Computed values

PBEsol ΔSCF on r2SCAN+rVV10 geometries predicts that an Al atom (bonded to F and 2 C, and to O of the surface) of intact adsorbed AlMe2F on α-Al2O3 (0001) (hydroxylated, bridging OH: 15.3 nm⁻²) (coverage = 0.73/nm2) (remark: not checked against measurements) has a core-level Al 2p3/2 binding-energy shift (relative to Al bonded to F and 2 C in gaseous AlMe2F) of -2.81 eV.